Computed values

the gas-phase ion-pair formation e⁻ + TiCl2(OtBu) → TiCl(OtBu)⁺ + Cl⁻ + e⁻ / PBE0-D3(BJ)//ωB97X-D3(BJ) (remark: not checked against measurements) / thermochemical threshold E$_{th}$(0 K): 8.11 eV
H_O in a-InZnO (In:Zn = 1:5), 17 sampled sites that can trap electrons, Fermi level at the conduction band minimum / DD-PBE0 (remark: a learned potential made the glass; not checked against measurements) / fraction of sites where charge state +1 has the lowest formation energy: 94 % / fraction of sites where charge state -1 has the lowest formation energy: 6 %
Ru (P63/mmc), adsorbed atomic H on the (0001) surface, unreconstructed, with the A step (close-packed, with a square microfacet), on the vicinal (01-19) surface with terraces 10.5 Å wide on average, between A and B steps in turn, one H per 8.1 Å of step, with H at the step, in an fcc hollow, bonded to 1 Ru of the step's foot and 2 Ru of the terrace / r2SCAN+rVV10 on rescaled PBEsol geometries (remark: not checked against measurements) / relative energy ΔE with respect to the most favorable terrace site: 0.05 eV
the gas-phase dissociation Ge(NMe2)4 → Ge(NMe2)3 + NMe2 / ωB97M-V//ωB97X-D3(BJ) (remark: not checked against measurements) / bond dissociation energy (BDE) at 0 K: 3.13 eV
scandium trialuminide (Pm-3m), Sc lattice sites left vacant at random, 2.9 per 100 lattice sites, or 12% of the Sc sites / r2SCAN on PBEsol geometries / approximate Sc share of the projected DOS at the Fermi level: 68 % / approximate Al share of the projected DOS at the Fermi level: 32 %
perovskite-phase SrTiO$_3$ with 2 interstitial hydrogen and 1 strontium vacancy for every 4 formula units, lowest arrangement found, stress-free, space group Cm / r2SCAN+rVV10 (remark: not checked against measurements) / O weight at the valence band maximum (VBM): 0.98 / normalised weight w_Ti at the conduction band edge: 0.93 / normalised weight w_O at the conduction band edge: 0.06
deposition of solid Mo from gaseous MoBr$_4$ and HCHO by MoBr$_4$ + 2 HCHO → Mo + 2 CO + 4 HBr, with all other species gaseous / rev-vdW-DF2 (remark: this method missed its lab check, putting depositions too far uphill) / electronic energy of reaction: 1.65 eV / ΔG at 200 °C with each gas at 1 bar: -0.53 eV / ΔG at 300 °C with each gas at 1 bar: -0.91 eV / ΔG at 400 °C with each gas at 1 bar: -1.28 eV
boron-doped zinc blende AlN, 8.33 at.% on the cation sublattice, stress-free, one quasi-random Al44B4N48 cell / DFT (LDA) (remark: not checked against measurements) / E − E$_{wz}$: 42.7 meV per formula unit